Relaxed structures from a DFT study of B on Ga's site at the Ga core of the 30° Shockley partial in GaSb (F-43m)

They can include metastable forms and reference structures, such as a clean host or a free molecule. Learned potentials proposed many of the starting structures, and made any amorphous part.

The defect in the perfect supercell (BGa287Sb288), relaxed in r2SCAN:
576
Lattice="22.5373 -21.2484 0 22.5373 21.2484 0 0 0 17.3492" pbc="T T T"
Sb 22.538 -18.593 -0.001
Ga 25.043 -17.705 -0.001
Sb 17.53 -15.059 -0.001
Sb 25.047 -15.048 -0.001
Ga 20.033 -14.169 -0.001
Sb 12.521 -11.513 0
Sb 20.036 -11.512 -0.001
Ga 15.025 -10.626 0
Ga 22.54 -10.624 -0.001
Sb 15.026 -7.969 0
Sb 22.546 -7.968 0
Ga 10.014 -7.084 0.001
Ga 17.531 -7.083 0
Ga 25.052 -7.083 -0.001
Sb 10.016 -4.428 0
Sb 17.53 -4.426 0
Sb 25.045 -4.427 -0.001
Sb 32.556 -4.429 0
Sb 40.066 -4.428 -0.002
Ga 5.007 -3.542 0
Ga 12.52 -3.541 0
Ga 20.034 -3.538 0
Sb 5.008 -0.885 0
Sb 12.52 -0.884 0
Sb 20.032 -0.881 0
Sb 27.547 -0.886 -0.001
Sb 42.567 -0.889 -0.001
Ga -0.003 -0.001 -0.002
Ga 7.511 0.002 -0.001
Ga 15.024 0.002 0
Ga 22.537 0.002 0
Sb 7.513 2.659 0
Sb 15.024 2.659 0
Sb 22.536 2.658 0
Sb 30.051 2.653 -0.001
Ga 10.016 3.546 -0.001
Ga 17.526 3.549 0.001
Ga 25.041 3.542 0
Ga 32.558 3.53 -0.001
Sb 10.018 6.203 -0.001
Sb 17.525 6.206 0
Sb 25.04 6.198 0
Sb 32.556 6.188 0
Ga 12.521 7.085 -0.001
Ga 20.031 7.087 -0.001
Ga 27.545 7.081 0
Ga 35.059 7.078 0
Sb 12.522 9.741 -0.001
Sb 20.028 9.742 0
Sb 27.544 9.738 0
Ga 22.533 10.624 -0.001
Ga 30.049 10.62 0
Sb 22.529 13.28 0
Sb 30.047 13.277 0.001
Ga 25.035 14.165 0.001
Sb 25.04 16.821 0
Ga 20.033 17.706 -0.001
Ga 28.839 -7.083 2.147
Ga 36.305 -7.079 2.089
Ga 33.822 -0.038 2.147
Sb 16.25 9.793 2.132
Sb 18.722 13.287 2.132
Ga 21.286 -17.707 2.168
Sb 21.289 -15.051 2.167
Sb 28.799 -15.049 2.168
Ga 16.278 -14.171 2.167
Ga 23.794 -14.164 2.167
Sb 16.279 -11.514 2.168
Sb 23.797 -11.507 2.167
Sb 31.305 -11.507 2.167
Ga 11.268 -10.627 2.169
Ga 18.783 -10.626 2.168
Ga 26.303 -10.621 2.165
Sb 11.267 -7.97 2.17
Sb 18.785 -7.969 2.168
Sb 26.324 -7.965 2.158
Sb 33.808 -7.966 2.169
Ga 13.773 -7.084 2.17
Ga 21.291 -7.082 2.168
Sb 6.259 -4.428 2.169
Sb 13.773 -4.427 2.169
Sb 21.286 -4.424 2.169
Sb 28.803 -4.428 2.165
Sb 36.31 -4.429 2.169
Ga 8.763 -3.541 2.169
Ga 16.277 -3.54 2.169
Ga 23.791 -3.54 2.168
Ga 31.304 -3.543 2.169
Ga 38.813 -3.544 2.166
Sb 1.248 -0.887 2.167
Sb 8.764 -0.884 2.168
Sb 16.276 -0.884 2.169
Sb 23.79 -0.884 2.169
Sb 31.306 -0.89 2.165
Sb 38.814 -0.889 2.167
Ga 3.753 -0.001 2.168
Ga 11.268 0.003 2.168
Ga 18.78 0.005 2.17
Ga 26.294 0 2.168
Ga 41.317 -0.002 2.169
Sb 33.814 2.627 2.158
Sb 3.755 2.655 2.168
Sb 11.268 2.66 2.168
Sb 18.778 2.663 2.17
Sb 26.293 2.656 2.169
Sb 41.319 2.654 2.168
Ga 6.26 3.543 2.168
Ga 13.772 3.547 2.168
Ga 21.284 3.545 2.169
Ga 28.798 3.54 2.168
Ga 36.312 3.531 2.165
Sb 13.771 6.205 2.167
Sb 21.282 6.201 2.169
Sb 28.797 6.196 2.169
Sb 36.311 6.189 2.167
Ga 8.765 7.086 2.169
Ga 16.262 7.124 2.15
Ga 23.787 7.084 2.169
Ga 31.303 7.077 2.168
Sb 23.785 9.74 2.169
Sb 31.302 9.734 2.169
Ga 11.271 10.627 2.166
Ga 18.767 10.634 2.162
Ga 26.29 10.623 2.169
Sb 26.287 13.279 2.17
Ga 21.242 14.165 2.15
Ga 28.793 14.163 2.17
Sb 21.279 16.82 2.167
Ga 23.784 17.705 2.168
Sb 22.538 -18.593 4.337
Ga 25.042 -17.707 4.337
Sb 17.532 -15.053 4.337
Sb 25.043 -15.051 4.337
Ga 20.036 -14.166 4.336
Ga 27.547 -14.165 4.337
Sb 12.522 -11.514 4.337
Sb 20.038 -11.509 4.336
Sb 27.549 -11.509 4.336
Ga 15.027 -10.627 4.337
Ga 22.543 -10.623 4.335
Ga 30.054 -10.624 4.336
Sb 15.028 -7.97 4.338
Sb 22.551 -7.967 4.333
Sb 30.057 -7.968 4.336
Ga 10.012 -7.084 4.339
Ga 17.534 -7.083 4.338
Ga 25.06 -7.083 4.329
Ga 32.558 -7.082 4.339
Sb 10.015 -4.427 4.338
Sb 17.531 -4.426 4.338
Sb 25.046 -4.427 4.335
Sb 32.556 -4.427 4.337
Sb 40.063 -4.428 4.336
Ga 5.004 -3.543 4.337
Ga 12.52 -3.54 4.338
Ga 20.034 -3.537 4.338
Ga 27.55 -3.543 4.335
Ga 35.059 -3.545 4.339
Sb 5.005 -0.887 4.337
Sb 12.52 -0.883 4.337
Sb 20.032 -0.879 4.34
Sb 27.549 -0.887 4.335
Sb 35.062 -0.892 4.336
Sb 42.569 -0.886 4.337
Ga -0.001 -0.001 4.337
Ga 7.51 0 4.337
Ga 15.024 0.004 4.337
Ga 22.538 0.003 4.338
Ga 30.054 -0.002 4.335
Ga 37.565 -0.003 4.336
Sb 7.511 2.656 4.337
Sb 15.023 2.661 4.337
Sb 22.535 2.659 4.339
Sb 30.052 2.653 4.335
Sb 37.564 2.652 4.336
Ga 10.015 3.543 4.337
Ga 25.04 3.542 4.338
Ga 32.561 3.524 4.329
Ga 40.068 3.54 4.337
Ga 17.522 3.563 4.331
Sb 10.016 6.199 4.337
Sb 17.515 6.225 4.324
Sb 25.038 6.199 4.339
Sb 32.558 6.184 4.333
Ga 12.519 7.087 4.337
Ga 20.025 7.091 4.334
Ga 27.544 7.082 4.338
Ga 35.06 7.077 4.336
Sb 12.521 9.742 4.336
Sb 20.02 9.747 4.331
Sb 27.542 9.738 4.339
Ga 15.021 10.637 4.33
Ga 22.526 10.628 4.334
Ga 30.048 10.619 4.339
Sb 15.012 13.289 4.297
Sb 22.507 13.283 4.325
Sb 30.044 13.277 4.34
Ga 17.516 14.164 4.33
Ga 25.019 14.164 4.331
Sb 25.036 16.82 4.337
Ga 20.029 17.707 4.337
Ga 21.286 -17.707 6.506
Sb 21.288 -15.051 6.506
Sb 28.798 -15.051 6.506
Ga 16.28 -14.167 6.506
Ga 23.792 -14.165 6.506
Sb 16.281 -11.511 6.506
Sb 23.793 -11.509 6.506
Sb 31.303 -11.51 6.506
Ga 11.269 -10.629 6.506
Ga 18.786 -10.625 6.506
Ga 26.298 -10.624 6.506
Sb 11.268 -7.971 6.506
Sb 18.791 -7.968 6.506
Sb 26.301 -7.968 6.506
Sb 33.809 -7.969 6.505
Ga 13.774 -7.084 6.506
Ga 21.299 -7.082 6.506
Ga 28.803 -7.082 6.505
Ga 36.312 -7.084 6.505
Sb 6.256 -4.429 6.506
Sb 13.773 -4.426 6.506
Sb 21.289 -4.426 6.506
Sb 28.8 -4.427 6.505
Sb 36.313 -4.429 6.505
Ga 8.761 -3.542 6.506
Ga 16.277 -3.539 6.506
Ga 23.793 -3.542 6.506
Ga 31.303 -3.542 6.505
Ga 38.815 -3.542 6.505
Sb 1.25 -0.886 6.506
Sb 8.762 -0.886 6.506
Sb 16.276 -0.882 6.506
Sb 23.792 -0.885 6.505
Sb 31.304 -0.887 6.505
Sb 38.816 -0.887 6.506
Ga 3.754 -0.001 6.506
Ga 11.267 0.001 6.506
Ga 18.777 0.015 6.506
Ga 26.297 -0.002 6.505
Ga 33.809 -0.005 6.505
Ga 41.319 0 6.506
Sb 33.81 2.65 6.506
Sb 3.756 2.655 6.506
Sb 11.267 2.658 6.506
Sb 18.772 2.676 6.506
Sb 26.295 2.655 6.505
Sb 41.32 2.655 6.506
Ga 6.26 3.542 6.506
Ga 13.77 3.546 6.506
Ga 21.28 3.549 6.505
Ga 28.801 3.539 6.505
Ga 36.313 3.538 6.506
Sb 13.771 6.202 6.506
Sb 21.276 6.206 6.505
Sb 28.798 6.195 6.506
Sb 36.313 6.194 6.506
Ga 8.764 7.084 6.506
Ga 16.271 7.097 6.505
Ga 23.782 7.087 6.505
Ga 31.307 7.069 6.506
Sb 23.778 9.744 6.506
Sb 31.303 9.729 6.506
Sb 16.268 9.753 6.505
Ga 11.269 10.624 6.505
Ga 18.774 10.629 6.505
Ga 26.284 10.625 6.506
Sb 18.765 13.283 6.505
Sb 26.271 13.281 6.506
Ga 21.27 14.165 6.506
Ga 28.782 14.163 6.506
Sb 21.28 16.821 6.506
Ga 23.785 17.706 6.506
Sb 22.538 -18.593 8.675
Ga 25.041 -17.707 8.675
Sb 17.532 -15.053 8.675
Sb 25.043 -15.051 8.675
Ga 20.036 -14.166 8.675
Ga 27.547 -14.165 8.675
Sb 12.522 -11.514 8.675
Sb 20.038 -11.51 8.676
Sb 27.549 -11.509 8.675
Ga 15.027 -10.627 8.675
Ga 22.543 -10.623 8.676
Ga 30.054 -10.624 8.675
Sb 15.028 -7.97 8.674
Sb 22.551 -7.967 8.679
Sb 30.057 -7.968 8.675
Ga 10.012 -7.084 8.673
Ga 17.534 -7.083 8.674
Ga 25.06 -7.083 8.683
Ga 32.558 -7.082 8.672
Sb 10.015 -4.428 8.674
Sb 17.53 -4.426 8.674
Sb 25.046 -4.427 8.676
Sb 32.555 -4.427 8.673
Sb 40.063 -4.428 8.675
Ga 5.004 -3.543 8.675
Ga 12.52 -3.54 8.674
Ga 20.034 -3.537 8.673
Ga 27.55 -3.543 8.676
Ga 35.059 -3.545 8.672
Sb 5.005 -0.887 8.675
Sb 12.52 -0.883 8.675
Sb 20.032 -0.879 8.672
Sb 27.549 -0.887 8.676
Sb 35.062 -0.892 8.675
Sb 42.569 -0.886 8.675
Ga -0.001 -0.001 8.675
Ga 7.51 0 8.675
Ga 15.024 0.004 8.675
Ga 22.538 0.003 8.673
Ga 30.054 -0.002 8.676
Ga 37.565 -0.004 8.675
Sb 7.511 2.656 8.675
Sb 15.023 2.661 8.675
Sb 22.535 2.659 8.672
Sb 30.052 2.653 8.676
Sb 37.564 2.652 8.675
Ga 10.015 3.543 8.675
Ga 25.041 3.542 8.673
Ga 32.561 3.524 8.682
Ga 40.068 3.54 8.675
Ga 17.521 3.563 8.68
Sb 10.016 6.199 8.675
Sb 17.515 6.225 8.686
Sb 25.038 6.199 8.672
Sb 32.558 6.184 8.678
Ga 12.519 7.087 8.675
Ga 20.025 7.091 8.677
Ga 27.544 7.082 8.673
Ga 35.06 7.077 8.676
Sb 12.521 9.742 8.675
Sb 20.02 9.747 8.68
Sb 27.542 9.738 8.673
Ga 15.022 10.637 8.681
Ga 22.526 10.628 8.677
Ga 30.048 10.619 8.673
Sb 15.012 13.289 8.713
Sb 22.507 13.283 8.687
Sb 30.044 13.276 8.672
Ga 17.516 14.164 8.681
Ga 25.019 14.164 8.68
Sb 25.036 16.82 8.675
Ga 20.029 17.707 8.675
Ga 21.286 -17.707 10.844
Sb 21.289 -15.051 10.844
Sb 28.799 -15.049 10.844
Ga 16.278 -14.171 10.845
Ga 23.794 -14.164 10.845
Sb 16.279 -11.514 10.844
Sb 23.797 -11.507 10.845
Sb 31.305 -11.507 10.845
Ga 11.268 -10.627 10.843
Ga 18.783 -10.626 10.844
Ga 26.303 -10.621 10.847
Sb 11.267 -7.97 10.842
Sb 18.785 -7.969 10.844
Sb 33.808 -7.967 10.842
Ga 13.773 -7.084 10.842
Ga 21.29 -7.082 10.844
Sb 6.259 -4.428 10.843
Sb 13.773 -4.427 10.843
Sb 21.286 -4.424 10.842
Sb 28.803 -4.428 10.846
Sb 36.31 -4.429 10.842
Ga 8.763 -3.541 10.843
Ga 16.277 -3.54 10.843
Ga 23.791 -3.54 10.843
Ga 31.304 -3.543 10.842
Ga 38.813 -3.544 10.844
Sb 1.248 -0.888 10.845
Sb 8.764 -0.884 10.844
Sb 16.276 -0.884 10.843
Sb 23.79 -0.884 10.842
Sb 31.306 -0.89 10.845
Sb 38.814 -0.889 10.845
Ga 3.753 -0.001 10.844
Ga 11.268 0.003 10.844
Ga 18.78 0.005 10.842
Ga 26.294 0 10.842
Ga 41.317 -0.002 10.843
Sb 3.755 2.655 10.844
Sb 11.268 2.66 10.844
Sb 18.778 2.663 10.841
Sb 26.293 2.656 10.842
Sb 41.319 2.654 10.844
Ga 6.26 3.543 10.844
Ga 13.772 3.547 10.844
Ga 21.284 3.545 10.842
Ga 28.798 3.54 10.843
Ga 36.311 3.531 10.847
Sb 13.771 6.205 10.844
Sb 21.282 6.201 10.842
Sb 28.797 6.196 10.842
Sb 36.311 6.189 10.845
Ga 8.765 7.086 10.843
Ga 23.787 7.084 10.842
Ga 31.303 7.077 10.843
Sb 23.785 9.74 10.842
Sb 31.302 9.734 10.842
Ga 11.271 10.627 10.844
Ga 18.767 10.634 10.849
Ga 26.29 10.623 10.843
Sb 26.287 13.279 10.842
Ga 28.793 14.163 10.842
Sb 21.278 16.82 10.844
Ga 23.784 17.704 10.844
Sb 26.323 -7.966 10.854
Ga 28.838 -7.083 10.864
Ga 36.305 -7.079 10.92
Ga 33.821 -0.038 10.864
Sb 33.814 2.627 10.853
Ga 16.262 7.124 10.861
Sb 16.251 9.792 10.878
Sb 18.722 13.287 10.878
Ga 21.242 14.165 10.861
Sb 22.538 -18.593 13.013
Ga 25.043 -17.705 13.013
Sb 17.529 -15.059 13.013
Sb 25.047 -15.048 13.013
Ga 20.033 -14.169 13.013
Ga 27.552 -14.16 13.014
Sb 12.521 -11.513 13.012
Sb 20.036 -11.512 13.012
Sb 27.558 -11.504 13.015
Ga 15.025 -10.626 13.012
Ga 22.54 -10.624 13.012
Ga 30.064 -10.616 13.018
Sb 15.026 -7.969 13.012
Sb 22.545 -7.968 13.012
Sb 30.114 -7.963 13.037
Ga 10.014 -7.084 13.011
Ga 17.531 -7.083 13.012
Ga 25.052 -7.083 13.013
Ga 32.639 -7.078 13.05
Sb 10.016 -4.428 13.012
Sb 17.53 -4.426 13.012
Sb 25.044 -4.427 13.012
Sb 32.556 -4.429 13.01
Sb 40.066 -4.428 13.013
Ga 35.082 -3.623 13.05
Ga 5.007 -3.542 13.012
Ga 12.52 -3.541 13.012
Ga 20.034 -3.538 13.011
Ga 27.549 -3.542 13.012
Sb 5.008 -0.885 13.012
Sb 12.52 -0.884 13.012
Sb 20.032 -0.881 13.011
Sb 27.547 -0.886 13.011
Sb 35.075 -0.948 13.037
Sb 42.567 -0.889 13.013
Ga -0.003 -0.001 13.014
Ga 7.511 0.002 13.012
Ga 15.024 0.002 13.011
Ga 22.537 0.002 13.011
Ga 30.051 -0.003 13.012
Ga 37.56 -0.017 13.018
Sb 37.562 2.641 13.015
Sb 7.513 2.659 13.012
Sb 15.024 2.658 13.011
Sb 22.536 2.658 13.011
Sb 30.051 2.653 13.012
Ga 10.016 3.546 13.013
Ga 17.526 3.549 13.01
Ga 25.041 3.542 13.011
Ga 32.558 3.53 13.013
Ga 40.064 3.532 13.014
Sb 10.018 6.203 13.012
Sb 17.525 6.206 13.011
Sb 25.04 6.198 13.011
Sb 32.556 6.188 13.012
Ga 12.521 7.085 13.012
Ga 20.031 7.087 13.012
Ga 27.545 7.081 13.011
Ga 35.059 7.078 13.012
Sb 12.522 9.741 13.013
Sb 20.028 9.742 13.011
Sb 27.543 9.738 13.011
Ga 22.533 10.624 13.012
Ga 30.049 10.62 13.012
Sb 22.528 13.28 13.011
Sb 30.047 13.277 13.011
Ga 25.035 14.165 13.01
Sb 25.039 16.821 13.012
Ga 20.032 17.706 13.013
Ga 14.995 10.696 13.062
Ga 17.452 14.171 13.062
Sb 14.889 13.377 13.241
Ga 21.275 -17.721 15.181
Sb 21.282 -15.061 15.181
Sb 28.819 -15.029 15.18
Ga 16.277 -14.169 15.18
Ga 23.787 -14.17 15.181
Sb 16.278 -11.512 15.181
Sb 23.792 -11.512 15.181
Sb 31.35 -11.46 15.18
Ga 11.268 -10.627 15.181
Ga 18.783 -10.625 15.18
Ga 26.298 -10.624 15.18
Ga 33.867 -10.553 15.18
Sb 11.268 -7.97 15.181
Sb 18.785 -7.968 15.18
Sb 26.308 -7.968 15.18
Sb 34.078 -7.872 15.18
Ga 13.773 -7.084 15.181
Ga 21.291 -7.082 15.18
Ga 28.816 -7.085 15.18
B 36.309 -7.082 15.18
Sb 36.31 -4.715 15.18
Sb 6.259 -4.429 15.181
Sb 13.773 -4.427 15.181
Sb 21.287 -4.425 15.18
Sb 28.802 -4.428 15.18
Ga 38.769 -3.623 15.18
Ga 8.763 -3.542 15.18
Ga 16.277 -3.54 15.18
Ga 23.791 -3.541 15.18
Ga 31.306 -3.544 15.18
Sb 1.254 -0.883 15.181
Sb 8.764 -0.885 15.181
Sb 16.276 -0.883 15.18
Sb 23.79 -0.884 15.18
Sb 31.305 -0.889 15.18
Sb 38.784 -0.947 15.18
Ga 3.759 0.006 15.181
Ga 11.268 0.001 15.18
Ga 18.78 0.006 15.18
Ga 26.294 0 15.18
Ga 33.814 -0.018 15.18
Ga 41.292 -0.036 15.181
Sb 33.81 2.64 15.18
Sb 41.306 2.629 15.181
Sb 3.764 2.665 15.181
Sb 11.268 2.657 15.18
Sb 18.778 2.663 15.18
Sb 26.293 2.656 15.18
Ga 13.772 3.543 15.18
Ga 21.284 3.544 15.18
Ga 28.798 3.539 15.18
Ga 36.311 3.534 15.18
Ga 6.27 3.558 15.18
Sb 13.772 6.199 15.18
Sb 21.283 6.2 15.18
Sb 28.798 6.195 15.18
Sb 36.311 6.191 15.181
Ga 8.789 7.121 15.18
Ga 16.275 7.086 15.18
Ga 23.788 7.083 15.18
Ga 31.304 7.076 15.18
Sb 16.274 9.742 15.18
Sb 23.786 9.739 15.18
Sb 31.302 9.733 15.18
Ga 18.777 10.628 15.18
Ga 26.291 10.623 15.18
Sb 18.778 13.283 15.18
Sb 26.287 13.279 15.18
Ga 21.283 14.167 15.18
Ga 28.793 14.163 15.18
Sb 21.286 16.823 15.18
Ga 23.79 17.709 15.181
Sb 14.888 13.377 17.118
Ga 27.552 -14.16 17.347
Sb 27.559 -11.504 17.346
Ga 30.064 -10.615 17.343
Sb 30.114 -7.963 17.323
Ga 32.639 -7.078 17.31
Ga 35.082 -3.623 17.31
Ga 27.549 -3.541 17.347
Sb 35.075 -0.948 17.323
Ga 30.051 -0.003 17.347
Ga 37.559 -0.017 17.343
Sb 37.562 2.641 17.346
Ga 40.064 3.532 17.347
Ga 14.994 10.696 17.298
Ga 17.451 14.171 17.298
